Cd2HgZn2Se5 [Cm] by DFT (PBEsol) -> hole eff. mass (directional harmonic avg.) 0.118 m_e